DFT results

Crystal & Symmetry & Case & Method & Remark & Isotropic ²⁷Al hyperfine coupling a [MHz] & Axial ²⁷Al hyperfine coupling b (A∥ = a + 2b) [MHz] \\
\hline
wurtzite AlN & P63mc & Y on Al's site next to a vacancy of Al, charge -1, spin 1, about Cs symmetry, nucleus: Al with 4 N at 1.86 to 1.90 Å, 1.86 Å from the atom with the most spin, mean of 2 alike & r2SCAN on HSE06 geometries & the isotropic part lacks core polarization & -13.5 & 0.49 \\
alpha-Al$_2$O$_3$ & - & Y$_\text{Al}$–Zn$_\text{Al}$ center, charge +1, spin 1, about C1 symmetry, nucleus: Al with 6 O at 1.83 to 2.01 Å, 1.89 Å from the atom with the most spin & DD-PBE0 on HSE06 geometries & the isotropic part lacks core polarization & -13.1 & 0.63 \\